First-principles data

1. NbRhCoNi3 [R3m]: r²SCAN (remark: not the ground state) ΔEf -0.21 eV per atom
2. YInF6 [Fm-3m]: PET-MAD-S 1.6 (machine-learned potential) Hill-averaged shear modulus GH 32.43 GPa, E_VRH 86.54 GPa, elastic constant C11 223.0 GPa, elastic constant C12 19.13 GPa, elastic constant C44 11.19 GPa, polycrystalline Poisson's ratio ν (Hill average) 0.334
3. D022 NbAl3, biaxially strained by -0.8% in the (110) plane: r²SCAN (remark: without LO-TO splitting) maximum zone-center phonon frequency (no LO-TO splitting) 380 cm^-1
4. Ta4V2C3 [P3m1]: GGA-PBEsol bulk elastic modulus 255 GPa